Simulation summary

BiNiSc<sub>2</sub> in Amm2
functional: PET-OMat-S (machine-learned potential)
minimum optical phonon frequency ω<sub>min</sub> at the Γ point (imaginary modes negative): 71.27 cm-1

Au<sub>2</sub>GaSnSr in Imm2
functional: r²SCAN
minimum optical phonon frequency ω<sub>min</sub> at the Γ point (imaginary modes negative): 38.40 cm-1

AlLiPdTi in F-43m
functional: GGA-PBEsol
minimum optical phonon frequency ω<sub>min</sub> at the Γ point (imaginary modes negative): 212.5 cm-1
birefringence (n<sub>e</sub> − n<sub>o</sub>): 0.000

AuAg3 in I4/mmm
functional: r²SCAN
minimum optical phonon frequency ω<sub>min</sub> at the Γ point (imaginary modes negative): 90.85 cm-1

chalcopyrite copper gallium sulfide, +0.75% biaxial strain in the (001) plane
functional: GGA-PBEsol
minimum optical phonon frequency ω<sub>min</sub> at the Γ point (imaginary modes negative): 83.05 cm-1

LiFeF6 in R-3
functional: LDA
minimum optical phonon frequency ω<sub>min</sub> at the Γ point (imaginary modes negative): 136.1 cm-1

zirconium trisulfide in P2<sub>1</sub>/m, +1.5% uniaxial strain along [010]
functional: HSE06+D3(BJ)
minimum optical phonon frequency ω<sub>min</sub> at the Γ point (imaginary modes negative): 86.01 cm-1

MgNOSc in P4/mmm, at 2.5 GPa
functional: r²SCAN
minimum optical phonon frequency ω<sub>min</sub> at the Γ point (imaginary modes negative): 259.9 cm-1
orientation-averaged phonon thermal conductivity at 300 K: 29.71 W/(m K)
phonon thermal conductivity κ<sub>ph</sub> in the plane normal to c at 300 K: 30.03 W/(m K)
κ<sub>ph</sub> ∥ c at 300 K: 29.07 W/(m K)
lattice thermal conductivity (κ<sub>xx</sub> + κ<sub>yy</sub> + κ<sub>zz</sub>)/3 at 300 K with one isotope per element: 30.49 W/(m K)

Ir<sub>2</sub>Mo<sub>5</sub>Nb in P-4m2
functional: GGA-PBEsol
minimum optical phonon frequency ω<sub>min</sub> at the Γ point (imaginary modes negative): 82.28 cm-1

Al<sub>3</sub>As<sub>2</sub>N in P3m1
functional: GGA-PBEsol
minimum optical phonon frequency ω<sub>min</sub> at the Γ point (imaginary modes negative): 44.16 cm-1

GaGeRh<sub>2</sub> in Fm-3m, on the lattice of Co2GaGe
functional: PET-OMat-S (machine-learned potential)
minimum optical phonon frequency ω<sub>min</sub> at the Γ point (imaginary modes negative): 206.5 cm-1

CoMo<sub>2</sub> in I4/mcm
functional: BEEF-vdW
minimum optical phonon frequency ω<sub>min</sub> at the Γ point (imaginary modes negative): 104.3 cm-1